Computed values

At the r²SCAN+rVV10 level, Ir2VO7 (P2_1/c) shows a formation energy of -1.43 eV per atom.

According to r²SCAN+U, BiVO3 (Cc) (remark: not an altermagnet) has a spin polarisation of a current along its best direction of 0.00 %, a largest altermagnetic splitting of 0.00 eV and a mean altermagnetic splitting of 0.000 eV.

At the r²SCAN+rVV10 level, alpha-silver gallate shows a formation energy of -1.47 eV per atom.

At the r²SCAN level, CaMgZr2N4 (R-3m) shows a bulk modulus of 182 GPa.